Calculated properties

Calculations on triclinic BaCrP<sub>2</sub>O<sub>7</sub> [P-1] with DFT-PBEsol yield a largest spin moment on one atom of 3.204 μB.
With DFT-HSE06, we obtain for the point defect As<sub>Sn</sub> (site 2 of 2) in tetragonal NbPd<sub>12</sub>Sn<sub>3</sub> [P4/mmm] (1 in 6) a density of states within about 0.4 eV of the Fermi level of 0.290 states/eV per atom.
Calculations on As substituting for Se in TlAuSe [C2/m] (1 in 12) with MVS (remark: doubtful: the average over energy may be far from the value at the Fermi level itself, and can even change the other way) yield a density of states within about 0.4 eV of the Fermi level of 0.175 states/eV per atom.
With DFT-r2SCAN, we obtain for a neutral Hf-on-Zr antisite in Hf2ZrAgN [P4/mmm] (30-atom cell, from the pure elements) a formation energy of 0.1 eV.
With optB86b-vdW, we obtain for tetragonal Cs<sub>2</sub>Rb<sub>2</sub>OAt<sub>2</sub> (100) [I4/mmm] (14.2 Å film) a calculated smallest direct gap of 0.494 eV.
Calculations on a (110)-oriented film of YMnAu<sub>4</sub> (about 8 Å thick, with Ag for the outermost Au) with DFT-HSE06 (remark: doubtful) yield a spin polarisation near the Fermi level of -12.33 %.
Calculations on a neutral O vacancy (3-fold site) in Na2Li2IrO4 [C2/m] (27-atom cell, from the pure elements) with DFT-PBEsol yield a formation energy of 3.5 eV.
Calculations on the (001) surface of Au6In3Sb2 [P21/c] (4.9 Å film) with OFR2 (remark: doubtful: it includes the strain energy of another functional's geometry) yield a surface energy of 0.5 J/m2.
Calculations on an atomically thin sheet of monoclinic WMoSe<sub>2</sub>Te<sub>2</sub> [C2/m] (1 layer) with DFT (LDA) (remark: doubtful) yield an ionization energy of 5.6 eV.
With DFT-PBEsol, we obtain for orthorhombic LiMgInO<sub>3</sub> (010) [Imm2] (10.7 Å film) an ionization energy of 5.5 eV.
Calculations on the neutral point defect In<sub>Nb</sub> in a sheet of InNbO<sub>3</sub> (30-atom cell) with HISS yield a calculated widest gap near the Fermi level of 1.755 eV, a calculated gap between filled and empty levels of 0.111 eV and a net spin moment of the cell of 2 μB.
Calculations on an atomically thin sheet of NbS<sub>2</sub>H with HSEsol yield an ionization energy of 7.2 eV.
With SevenNet-l3i5 (machine-learned potential), we obtain for tetragonal Nb<sub>5</sub>Mo<sub>4</sub>Ru (110) [P4/mmm] (9.0 Å film) a surface energy of 2.2 J/m2.
Calculations on trigonal Ca<sub>2</sub>PbBr<sub>6</sub> (10-10) [P-31m] (6.3 Å film) with DFT (LDA) yield a calculated smallest direct gap of 3.241 eV.
Calculations on V [Im-3m] with DFT (LDA) yield a density of states within about 0.4 eV of the Fermi level of 1.685 states/eV per atom.
With DFT-r2SCAN, we obtain for the neutral point defect Pt<sub>i</sub> in tetragonal La<sub>2</sub>ScPt<sub>3</sub>Si<sub>4</sub> [P-4m2] (30-atom cell, from the pure elements) a formation energy of 0.9 eV.
With DFT-r2SCAN, we obtain for MgNiO2 [Pmmm] a largest spin moment on one atom of 1.578 μB.
With DFT-HSE06, we obtain for trigonal GaSiO<sub>3</sub> [P-31m] a calculated band gap of 5.4 eV.
With DFT-PBEsol, we obtain for tetragonal HfMo<sub>2</sub>Ga<sub>2</sub> [P4/mbm] an elastic constant C33 of 313.1 GPa, an elastic constant C44 of 121.1 GPa, a Poisson's ratio (Hill average) of 0.258, a longitudinal speed of sound in a polycrystal of 5.598 km/s, a transverse speed of sound in a polycrystal of 3.199 km/s and an elastic Debye temperature of 421.1 K.
Calculations on the neutral point defect Va<sub>Al</sub> (site 8 of 8) in monoclinic TiMo<sub>2</sub>Al<sub>8</sub> [Cm] (33-atom cell) with DFT-r2SCAN yield a density of states within about 0.4 eV of the Fermi level of 0.385 states/eV per atom.
With HSE06+D3, we obtain for the point defect Pb<sub>Si</sub> in orthorhombic SiS<sub>2</sub> (6.25% Pb) a lattice constant a of 5.568 Å, a lattice constant b of 10.17 Å, a lattice constant c of 5.613 Å, a mean distance from the doped site to its 4 nearest neighbours of 2.452 Å and a change in volume per atom of 1.281 %.
Calculations on a neutral Ni_Sb center (site 2 of 3) in La2NiCdSb4 [P-4m2] (32-atom supercell, elemental reference states) with DFT-r2SCAN yield a formation energy of 1.6 eV.
Calculations on the point defect Se<sub>In</sub> in thortveitite-type In<sub>2</sub>Ge<sub>2</sub>O<sub>7</sub> [C2/m] (1 in 6) with DFT-r2SCAN (remark: doubtful: this method may have relaxed the cell to another structure than the given one) yield a calculated widest gap near the Fermi level of 2.930 eV. Experimentally, undoped In2Ge2O7 (C2/m) has a band gap of 4.43 eV.
With r²SCAN+rVV10, we obtain for the point defect C<sub>N</sub> (4-fold site) in monoclinic LiCaMgSiN<sub>3</sub> [C2/m] (1 in 12) a net spin moment of the cell of 1 μB and a largest spin moment on one atom of 0.380 μB.
With DFT-PBEsol, we obtain for the point defect In<sub>Au</sub> in tetragonal Ba<sub>2</sub>AuAg<sub>3</sub>Sn<sub>4</sub> [P-4m2] (1 in 4) a substitution energy of 0.2 eV.
With r²SCAN+SOC, we obtain for the neutral point defect Ag<sub>Ca</sub> in cubic CaAgCu<sub>4</sub> [F-43m] (24-atom cell) a density of states within about 0.4 eV of the Fermi level of 0.318 states/eV per atom.
With DFT-HSE06, we obtain for the (010) surface of La3NTeSe [P21/m] (6.3 Å film) a work function of 2.6 eV.
With r²SCAN+D3(BJ)+SOC, we obtain for monoclinic Hf<sub>8</sub>C<sub>3</sub>N<sub>2</sub> [C2/m] a density of states within about 0.4 eV of the Fermi level of 0.379 states/eV per atom.
With PET-MAD-S 1.6 (machine-learned potential), we obtain for tetragonal Zr<sub>8</sub>Cu (001) [I4/mmm] (8.4 Å film) a surface energy of 1.6 J/m2.
With DFT-HSE06, we obtain for vanadium incorporated on the titanium sublattice in hexagonal Ti<sub>3</sub>FeAl<sub>3</sub>Si<sub>2</sub> [P-62m] (16.7% V) (remark: doubtful: the average over energy may be far from the value at the Fermi level itself, and can even change the other way) a density of states within about 0.4 eV of the Fermi level of 0.445 states/eV per atom.
With DFT-HSE06, we obtain for the point defect H<sub>O</sub> (next to 2 Nb) in R-Nb<sub>2</sub>O<sub>5</sub> (1 in 30) a calculated widest gap near the Fermi level of 3.530 eV and a calculated gap between filled and empty levels of 0.000 eV. Measurements on undoped Nb2O5 (U3O8 type) find a band gap of 3.3 eV.
With DFT-PBEsol, we obtain for tetragonal V<sub>12</sub>Cr<sub>2</sub>FeRu [I4/mmm] a reflectance at 589 nm of 63.03 %.